| formula | symmetry | system | theory | remark | substitution energy [eV] |
|---|---|---|---|---|---|
| monoclinic ordered Ta$_{0.875}$Nb$_{0.125}$N | C2, monoclinic | C at the N position (CN) (site 4 of 4), 1 out of 24 | r²SCAN+D3(BJ) | - | 1.79 |
| trigonal In$_3$Ga$_3$As$_2$Sb$_4$ | P3m1, trigonal | Cd at the In position (CdIn) (site 1 of 3), 1 out of 9 | r2SCAN | - | 0.50 |
| monoclinic WAlO$_4$ | C2/m, monoclinic | Ge at the Al position (GeAl), 1 out of 6 | r2SCAN | - | 4.50 |
| triclinic indium sulfide (In$_2$S$_3$) | P1, triclinic | Te at the S position (TeS) (site 2 of 3), 1 out of 21 | SevenNet-0+D3(BJ) (machine-learned potential) | doubtful: this method may have relaxed the cell to another structure than the given one | 0.81 |
| cubic barium zirconate | - | Li at the Zr position (LiZr), 1 out of 8 | PBEsol | - | 11.15 |
| MgAl2O4 | Cmcm | S substituting for O (next to 2 Al and 2 Mg), 1 in 40 | r2SCAN | - | 6.17 |
| monoclinic Sr$_2$CaSnTe$_4$ | P2/m, monoclinic | Bi at the Sn position (BiSn), 1 out of 4 | HSE06 | - | 1.45 |
| K2SiP2 | Ibam | Ge substituting for Si, 1 in 6 | SCAN+rVV10 | doubtful: it includes the strain energy of another functional's geometry | 0.67 |
| hexagonal Pt$_2$Si$_3$ | P6$_3$/mmc, hexagonal | Pb at the Pt position (PbPt), 1 out of 12 | PBEsol | - | 3.98 |
| orthorhombic Sc$_4$Sb$_3$Se | Cmmm, orthorhombic | Nb at the Sb position (NbSb) (site 1 of 2), 1 out of 12 | SG4 | doubtful: it includes the strain energy of another functional's geometry | 4.39 |
| orthorhombic GaAl$_5$As$_3$Sb$_3$ | Pmm2, orthorhombic | Se at the Sb position (SeSb) (site 1 of 3), 1 out of 6 | PBEsol | - | -0.28 |
| InGa5P4As2 | C222 | Zn substituting for Ga (site 1 of 3), 1 in 10 | r2SCAN | - | 0.86 |
| monoclinic Na$_4$MgGe$_2$Se$_6$ | C2, monoclinic | Li at the Na position (LiNa) (site 4 of 4), 1 out of 8 | r2SCAN | - | 0.13 |
| tetragonal ZrIn$_2$Al | I4/mmm, tetragonal | Ga at the Al position (GaAl), 1 out of 9 | TM | doubtful: it includes the strain energy of another functional's geometry | -0.30 |
| monoclinic Ir$_4$Rh | C2/m, monoclinic | Pt at the Rh position (PtRh), 1 out of 6 | optPBE-vdW | doubtful: it includes the strain energy of another functional's geometry | 0.32 |
| tetragonal Ba$_2$SrAu | P4/mmm, tetragonal | Cs at the Ba position (CsBa), 1 out of 16 | r2SCAN | - | 0.84 |